Calculated properties

Formula  Symmetry  Functional  Remark  ΔE_f [eV/atom]
trigonal RbK5As2  #156  DFT-LDA  doubtful: it includes the strain energy of another functional's geometry  -0.4
orthorhombic AuAlS2  #72  rev-vdW-DF2  -  -0.8
orthorhombic Cu2BiSbS2F4  #38  WC  doubtful: it includes the strain energy of another functional's geometry  -1.2
monoclinic Pt16BiSb  #12  r2SCAN meta-GGA  -  0.0
Nb2Mo  I4/mmm  DFT (PBEsol)  -  -0.1
tetragonal Cu2ZnHfS4  #111  vdW-DF3-opt2  -  -0.9
Zr3Ti2Ag  P4/mmm  MACE-MPA-0 (machine-learned potential)  -  0.0
tetragonal K5AuI4  #139  HSE06 hybrid DFT  -  -1.4
orthorhombic TeSO4  #46  HSE06 hybrid DFT  -  -1.1
CuNb2Se6  C2/m  r2SCAN+D3(BJ)-ATM  -  -0.7
monoclinic Sc4GeO8  #12  r2SCAN+D3(BJ)  doubtful: it includes the strain energy of another functional's geometry  -3.3
hexagonal Sc3RuGa2Al3  #189  SG4  -  -0.7